First-principles data

| crystal | functional | remark | result | experimental value |
|---|---|---|---|---|
| film of Pm-3m TiTc(100) on Pm-3m SrZrO3(100) | r2SCAN+rVV10 with HSE06 band edges | this method failed a lab check: a barrier's change between two metals on one substrate | electron injection barrier 1.73 eV; hole injection barrier 3.12 eV | - |
| MoSSe monolayer (Se side down)/VSe2 interface | r2SCAN+rVV10 with HSE06 band edges | this method failed a lab check: a barrier's change between two contacts, against spectra | electron injection barrier 1.43 eV; hole injection barrier 0.520 eV | - |
| film of Cmce Ga(001) on Pmc2_1 AlGaN2(100) [wurtzite (11-20)] | r2SCAN+rVV10 with HSE06 band edges | this method failed a lab check: a barrier's change between two metals on one substrate | electron injection barrier 1.80 eV; hole injection barrier 2.59 eV | - |
| Fm-3m Au(111) on R-3m AgScO2(0001), fit 2 | r2SCAN+rVV10 with HSE06 band edges | this method failed a lab check: a barrier's change between two metals on one substrate | electron injection barrier 2.95 eV; hole injection barrier 0.576 eV | - |
| P4/mmm BaNb4O6(001) on I-42d CuGaTe2(110) | r2SCAN+rVV10 with HSE06 band edges | this method failed a lab check: a barrier's change between two metals on one substrate | electron injection barrier 0.567 eV; hole injection barrier 0.632 eV | - |
| film of Pm-3m NdCd(110) on R-3 MnTiO3(01-12) | r2SCAN+rVV10 with HSE06 band edges | this method failed a lab check: a barrier's change between two metals on one substrate; 4f levels left out | electron injection barrier 0.744 eV; hole injection barrier 2.61 eV | - |
| NbSi2 contact on InAlP2(001) | r2SCAN with HSE06 band edges | this method failed a lab check: a barrier's change between two contacts on one III–V crystal; this method failed a lab check: a barrier's change between two nitrides or other such compounds on Si or Ge | electron injection barrier 1.13 eV; hole injection barrier 1.10 eV | - |
| film of Pmmn TaNi3(001) on P6_3/mmc BN(0001) | r2SCAN+rVV10 with HSE06 band edges | this method failed a lab check: a barrier's change between two metals on one substrate | electron injection barrier 2.64 eV; hole injection barrier 2.88 eV | - |
| Pm-3m NbRh3(100) on C2/m As2Te3(001) | r2SCAN+rVV10 with HSE06 band edges | this method failed a lab check: a barrier's change between two metals on one substrate | electron injection barrier -0.0583 eV; hole injection barrier 0.723 eV | - |
| film of P6_3/mmc WB2(0001) on I-42m Cu2CdSnTe4(001) | r2SCAN+rVV10 with HSE06 band edges | this method failed a lab check: a barrier's change between two metals on one substrate | electron injection barrier -0.0342 eV; hole injection barrier 0.546 eV | - |
| C2/m TaTe2(20-1) on C2/m In2Ge2O7(110) | r2SCAN+rVV10 with HSE06 band edges | this method failed a lab check: a barrier's change between two metals on one substrate | electron injection barrier 0.724 eV; hole injection barrier 3.15 eV | - |
| film of Fm-3m Ir(100) on Fd-3m CoCr2O4(100) | r2SCAN+rVV10 with HSE06 band edges | this method failed a lab check: a barrier's change between two metals on one substrate | electron injection barrier 1.67 eV; hole injection barrier 2.18 eV | - |
| Cmcm YGe(010) on Imma Zn2SnO4(010) [spinel (110)] | r2SCAN+rVV10 with HSE06 band edges | this method failed a lab check: a barrier's change between two metals on one substrate | electron injection barrier -0.0956 eV; hole injection barrier 2.91 eV | - |
| film of Pm-3m YMg(110) on Cm InGa3N4(010) [wurtzite (11-20)] | r2SCAN+rVV10 with HSE06 band edges | this method failed a lab check: a barrier's change between two metals on one substrate | electron injection barrier 0.288 eV; hole injection barrier 1.90 eV | - |
| film of Im-3m Ta(110) on F-43m GaP(110) | r2SCAN+rVV10 with HSE06 band edges | this method failed a lab check: a barrier's change between two metals on one substrate | electron injection barrier 1.08 eV; hole injection barrier 1.13 eV | - |
| film of Pnma IrSi(011) on P6_3mc BeO(10-10) | r2SCAN+rVV10 with HSE06 band edges | this method failed a lab check: a barrier's change between two metals on one substrate | electron injection barrier 4.99 eV; hole injection barrier 4.60 eV | - |
| film of R-3m Bi3Se4(0001) on P4bm Ba2TiSi2O8(100) | r2SCAN+rVV10 with HSE06 band edges | this method failed a lab check: a barrier's change between two metals on one substrate | electron injection barrier 1.44 eV; hole injection barrier 4.42 eV | - |
| film of P6/mmm VB2(10-11) on I-42d CuAlS2(101) | r2SCAN+rVV10 with HSE06 band edges | this method failed a lab check: a barrier's change between two metals on one substrate | electron injection barrier 1.62 eV; hole injection barrier 1.51 eV | - |
| CaMoO4(001) covered by Cr(110) | r2SCAN+rVV10 with HSE06 band edges | - | electron injection barrier 0.584 eV | - |
| film of I4/mmm In(101) on Pnma BeAl2O4(100), fit 3 | r2SCAN+rVV10 with HSE06 band edges | this method failed a lab check: a barrier's change between two metals on one substrate | electron injection barrier 4.38 eV; hole injection barrier 4.02 eV | - |
| MoS2 monolayer/Zr(10-10) interface | r2SCAN+rVV10 with HSE06 band edges | the sheet didn't stay whole; this method failed a lab check: a barrier's change between two contacts, against spectra | electron injection barrier 0.847 eV; hole injection barrier 1.23 eV | - |
| film of I4/mmm Gd2BiO2(001) on F-43m ZnSe(100), fit 2 | r2SCAN+rVV10 with HSE06 band edges | this method failed a lab check: a barrier's change between two metals on one substrate; 4f levels left out | electron injection barrier 1.17 eV; hole injection barrier 1.17 eV | - |
| GdSi contact on InP(001) | r2SCAN with HSE06 band edges | this method failed a lab check: a barrier's change between two contacts on one III–V crystal; this method failed a lab check: a barrier's change between two nitrides or other such compounds on Si or Ge; 4f levels left out | electron injection barrier -0.0408 eV; hole injection barrier 1.38 eV | - |
| Fm-3m Pd(100) on I41/amd TiO2(101), fit 3 | r2SCAN+rVV10 with HSE06 band edges | this method failed a lab check: a barrier's change between two metals on one substrate | electron injection barrier 0.395 eV; hole injection barrier 3.20 eV | Pd on TiO2: Schottky barrier for electrons = 0.67 eV (initial value in air, before hydrogen exposure) |
| film of I4_1/amd Sn(101) on I4_1/amd HfSiO4(100) | r2SCAN+rVV10 with HSE06 band edges | this method failed a lab check: a barrier's change between two metals on one substrate | electron injection barrier 2.55 eV; hole injection barrier 4.74 eV | - |
| film of I4/mmm Y2BiO2(101) on Fm-3m Ar(100) | r2SCAN+rVV10 with HSE06 band edges | this method failed a lab check: a barrier's change between two metals on one substrate | electron injection barrier 2.77 eV; hole injection barrier 7.64 eV | - |
| PtGe on AlP(110) | r2SCAN with HSE06 band edges | this method failed a lab check: a barrier's change between two contacts on one III–V crystal; this method failed a lab check: a barrier's change between two nitrides or other such compounds on Si or Ge | electron injection barrier 1.20 eV; hole injection barrier 1.06 eV | - |
| W on GaAs(001) | r2SCAN with HSE06 band edges | this method failed a lab check: a barrier's change between two contacts on one III–V crystal; this method failed a lab check: a barrier's change between two nitrides or other such compounds on Si or Ge | electron injection barrier 0.711 eV; hole injection barrier 0.515 eV | W on GaAs: Schottky barrier for electrons = 0.8 eV ((110) face, 300 K, n-type, atomically clean surface, photoresponse) |
| WGe2 contact on Si(111) | r2SCAN with HSE06 band edges | - | electron injection barrier 0.677 eV; hole injection barrier 0.442 eV | - |
| film of Fm-3m HfN(100) on F-43m GaN(100) | r2SCAN+rVV10 with HSE06 band edges | this method failed a lab check: a barrier's change between two metals on one substrate | electron injection barrier 1.02 eV; hole injection barrier 1.98 eV | - |
| film of P6_3/mmc Zr(0001) on P4_2/mnm MgSb2O6(001), fit 3 | r2SCAN+rVV10 with HSE06 band edges | this method failed a lab check: a barrier's change between two metals on one substrate | electron injection barrier 0.0772 eV; hole injection barrier 3.20 eV | - |
| P63/mmc Tm(0001) on Pmc21 AlGaN2(010) [wurtzite (10-10)] | r2SCAN+rVV10 with HSE06 band edges | this method failed a lab check: a barrier's change between two metals on one substrate; 4f levels left out | electron injection barrier 1.29 eV; hole injection barrier 3.10 eV | - |